formula  symmetry  theory  RI (long-wavelength limit)  electronic dielectric constant  n(589 nm)  Δn(λ → ∞)  optical anisotropy Δn (589 nm)  constringence
C₆H₁₄CuN₂O₆  No. 4  r2SCAN+rVV10 shifted to the HSE06 gap  1.61  2.61  1.63  0.124  0.137  45